DFT results

MoO₂F₂(ads) on Zn-precovered Mo(110) with an Zn areal density of 14.3 × 10^14 cm⁻², cell cross-section 1.12 nm^2 by rev-vdW-DF2 (remark: this method missed its lab check on clean surfaces; it may split as it lands) -> adsorption energy relative to that on the clean surface (positive = destabilized) 2.93 eV